First-principles data

orthorhombic dibarium silicate (space group Pnma), Sb dopant on a Si site, 1 in every 4 substituted | HSE | calculated HOMO-LUMO energy gap ΔE_HL: 1.821 eV | total spin moment m_s of the cell: 1 μB | maximum spin magnetic moment on a single atom: 0.242 μB
In2S2Se (space group I41md), P substituting for S, 1 in 16 | r²SCAN+D4 | calculated HOMO-LUMO energy gap ΔE_HL: 0.873 eV
cubic GeLiLuPd (space group F-43m), neutral Ge-site vacancy, 32-atom host supercell | SOGGA | calculated HOMO-LUMO energy gap ΔE_HL: 0.000 eV
trigonal As8Ga9N (space group P31m), neutral Ga-site vacancy (site 2 of 4), 36-atom host supercell | HSE | calculated HOMO-LUMO energy gap ΔE_HL: 0.000 eV
NaCl-type cadmium(II) selenide, Li dopant on a Cd site, 25% Li substitution | GGA-PBEsol | calculated HOMO-LUMO energy gap ΔE_HL: 0.000 eV
InGa3PSb3 (space group P1) | r²SCANh (remark: doubtful) | calculated HOMO-LUMO energy gap ΔE_HL: 0.048 eV
orthorhombic magnesium germanium nitride (space group Pna21), Ru dopant on a Ge site, 1 in every 8 substituted | GGA-PBEsol | calculated HOMO-LUMO energy gap ΔE_HL: 0.638 eV
orthorhombic PdSiTi (space group Pnma), Al dopant on a Si site, 1 in every 8 substituted | HSE | calculated HOMO-LUMO energy gap ΔE_HL: 0.000 eV
orthorhombic PtSiTi (space group Pnma), neutral C at an interstitial site, 24-atom host supercell | GGA-PBEsol | calculated HOMO-LUMO energy gap ΔE_HL: 0.000 eV
Fr2NaInBr6 (space group Fm-3m), neutral In interstitial, 30-atom cell | GGA-PBEsol | calculated HOMO-LUMO energy gap ΔE_HL: 0.000 eV
orthorhombic Cu2FeSe4Si (space group Fmm2), Ga dopant on a Si site, 1 in every 4 substituted | BEEF-vdW | calculated HOMO-LUMO energy gap ΔE_HL: 0.000 eV
cubic bismuth orthosilicate (space group I-43d), Rh dopant on a Si site, 1 in every 6 substituted | revM11 | calculated HOMO-LUMO energy gap ΔE_HL: 7.959 eV | total spin moment m_s of the cell: 1 μB | maximum spin magnetic moment on a single atom: 0.624 μB